rev-vdW-DF2 run on ScGe2SbS5 (P3m1), +2% biaxial strain in the (0001) plane, other dimensions held finished: mean distance to the closest neighbouring atom = 2.655 Å, smallest first-neighbour distance of sulfur = 2.527 Å, d_max from S to its first coordination shell = 2.944 Å
GGA-PBEsol run on InAlO₃ (P6₃/mmc), at the lattice parameters of LuAlO₃ finished: mean distance to the closest neighbouring atom = 1.939 Å, average distance from the In site to its 6 nearest neighbors = 2.198 Å
GGA-PBEsol run on AlBi₂FeO₆ (R3), at the lattice parameters of ScBi₂FeO₆ finished: mean distance to the closest neighbouring atom = 1.995 Å, average distance from the Al site to its 6 nearest neighbors = 1.987 Å
GGA-PBE run on MnFe₄ (I4/mmm), +2% biaxial strain parallel to (001), zero out-of-plane strain (remark: doubtful) finished: mean distance to the closest neighbouring atom = 2.495 Å, smallest first-neighbour distance of manganese = 2.495 Å, d_max from Mn to its first coordination shell = 2.515 Å
GGA-PBEsol run on ordered Sc₀.₆Al₀.₄N (R3̄m), +2.4% biaxial strain parallel to (0001), zero out-of-plane strain finished: mean distance to the closest neighbouring atom = 2.172 Å, smallest first-neighbour distance of scandium = 2.227 Å, d_max from Sc to its first coordination shell = 2.232 Å
PBE+D3(BJ) run on HfS₃ (P2₁/m), -3% [001] uniaxial strain, lateral dimensions fixed finished: mean distance to the closest neighbouring atom = 2.327 Å, smallest first-neighbour distance of hafnium = 2.567 Å, d_max from Hf to its first coordination shell = 2.672 Å
GGA-PBE run on Cs₆OBr₄ (R3̄c), +1.6% biaxial strain parallel to (0001), zero out-of-plane strain finished: mean distance to the closest neighbouring atom = 3.209 Å, smallest first-neighbour distance of cesium = 2.914 Å, d_max from Cs to its first coordination shell = 2.914 Å
GGA-PBEsol run on ordered W₀.₅Mo₀.₅N (R3), +2.4% biaxial strain parallel to (112̄0), zero out-of-plane strain finished: mean distance to the closest neighbouring atom = 2.192 Å, smallest first-neighbour distance of tungsten = 2.181 Å, d_max from W to its first coordination shell = 2.207 Å